| crystal | space group | case | method | result |
|---|---|---|---|---|
| La2MgSnO6 | No. 14 | - | r²SCAN+rVV10 | bulk elastic modulus 152 GPa |
| ordered ZnTe0.5Se0.5 | No. 160 | Cu substitutional on Zn (Cu_Zn) | the study of a defect (r²SCAN+rVV10, against HSE06's band edges, with one trapped carrier's self-interaction removed) | defect formation energy (DFE) with EF at the center of the band gap, under defect-favoring growth conditions 0.11 eV; defect formation energy at mid-gap on the lowest-energy site under the most favorable growth conditions 0.11 eV |
| ordered Mg0.5Hg0.5O | No. 166 | - | HSE | theoretical band gap Eg 3.16 eV |
| NbIrZn | No. 189 | - | r²SCAN | Wulff shape elongation 1; flatness of the Wulff polyhedron 1.15; percentage area of the main crystallographic form in the equilibrium habit 54 %; Wulff-shape surface energy Σγ_hkl A_hkl/ΣA_hkl 2.134 J/m^2; E_form (5 nm NP) -0.218 eV/atom; Wulff crystal sphericity 0.95 |
| Ba3Ti2O6 | I4/mmm | (001) surface | GGA-PBEsol | E_surf 0.35 J/m^2 |
| LiTl7Ti8W8O40F8 | No. 8 | (010) facet | r²SCAN | E_surf 0.63 J/m^2 |
| YCu2Te3 | No. 12 | neutral vacant Cu site (Va_Cu) | r²SCAN+rVV10 | change in net spin moment caused by a single vacancy 0.00 μB |
| orthorhombic bismuth selenide | - | Cu substitutional on Bi (Cu_Bi) | the study of a defect (r²SCAN+rVV10, along one configuration coordinate) | full width at half maximum of the defect emission at 300 K 0.23 eV; Huang–Rhys parameter S of the defect center 12.4 |